Simulation summary

InB2Sb3 [P3m1] by r2SCAN => energy of formation 0.37 eV per atom
tetragonal sodium metaantimonate [P4/mbm, no. 127] by MACE-MPA-0 (machine-learned potential) => energy of formation -1.69 eV per atom
tetragonal GdCo2GeSi [I4mm, no. 107] by PBE => energy of formation -0.71 eV per atom
cubic titanium niobium nitride Ti3NbN4 [Pm-3m, no. 221] by SevenNet-l3i5 (machine-learned potential) => energy of formation -1.56 eV per atom
HfTiSe2Te2, two-dimensional structure by r2SCAN (remark: doubtful: it includes the strain energy of another functional's geometry) => energy of formation -1.12 eV per atom
monoclinic hafnium platinum selenide HfPtSe4 [C2/m, no. 12] by PBE+D3(BJ) => energy of formation -0.75 eV per atom
monoclinic W2GeSiO8 [C2/m, no. 12] by PBEsol (remark: doubtful: it includes the strain energy of another functional's geometry) => energy of formation -2.03 eV per atom
rhombohedral chromium aluminum oxide CrAl3O6 [R3, no. 146] by PBE (remark: doubtful: it includes the strain energy of another functional's geometry) => energy of formation -2.75 eV per atom
tetragonal calcium lead tin oxide CaPbSn2O6 [I-42m, no. 121] by PBE => energy of formation -1.78 eV per atom
trigonal Pt-Cu-Al compound PtCuAl3 [P-3m1, no. 164] by SevenNet-l3i5 (machine-learned potential) => energy of formation -0.64 eV per atom
orthorhombic Sn2CO6 [C222, no. 21] by LDA => energy of formation -1.21 eV per atom
rhombohedral InSb3Se6 [R3m, no. 160] by r2SCAN (remark: doubtful: it includes the strain energy of another functional's geometry) => energy of formation -0.36 eV per atom
monoclinic titanium hafnium oxide Ti2HfO5 [Cm, no. 8] by PBEsol => energy of formation -3.09 eV per atom
trigonal MoVS2Se2 [P3m1, no. 156] by LDA (remark: doubtful: it includes the strain energy of another functional's geometry) => energy of formation -0.90 eV per atom
trigonal In6P3As2Sb [P3m1, no. 156] by r2SCAN (remark: doubtful: it includes the strain energy of another functional's geometry) => energy of formation -0.33 eV per atom
orthorhombic Au-Cu-In-Sn compound Au2Cu2In3Sn [Pmm2, no. 25] by PBEsol (remark: doubtful: it includes the strain energy of another functional's geometry) => energy of formation -0.11 eV per atom
orthorhombic strontium zirconium hafnium oxide Sr2ZrHfO6 [Amm2, no. 38], initial space group Amm2 by MACE-MPA-0 (machine-learned potential) => energy of formation -3.44 eV per atom
rhombohedral copper niobium oxide CuNbO3 [R-3c, no. 167] by PBE => energy of formation -1.89 eV per atom
Ni3RhAl4 [Im-3m] by r2SCAN => energy of formation -0.77 eV per atom
rhombohedral Ru-Rh compound RuRh [R-3m, no. 166] by PBEsol => energy of formation 0.05 eV per atom
Ti3Ta2Nb2N7 [R3m] by LDA (remark: doubtful: it includes the strain energy of another functional's geometry) => energy of formation -1.96 eV per atom
orthorhombic Ga2AlPAs2 [Imm2, no. 44] by PET-OMat-S+D3(BJ) (machine-learned potential) => energy of formation -0.37 eV per atom
monoclinic W-Mo-Ru-Co compound WMoRu3Co3 [Pm, no. 6] by LDA (remark: doubtful: it includes the strain energy of another functional's geometry) => energy of formation -0.07 eV per atom
rhombohedral Ca-Mn-Al compound Ca3Mn2Al7 [R-3m, no. 166] by PBE => energy of formation -0.24 eV per atom